formula  symmetry  method  net magnetic moment μ [μB/atom]
cubic Fe3Pb  Fm-3m  PBEsol  1.73